ScInN2 [#129], (001) biaxial strain, ε = +1.5% by r2SCAN meta-GGA => cell volume per atom 12.3 Å^3/atom
CsH2As [Amm2] by DFT-LDA => mean clamped-ion dielectric constant 4.235, isotropically averaged refractive index n(λ → ∞) 2.058
In3GaAlP5 [R3m] by r²SCAN+rVV10 => direction-averaged hole mass m_h (harmonic mean) 0.231 m0
NbIrSi [#216] by GGA-PBEsol => electron band mass 0.20 m0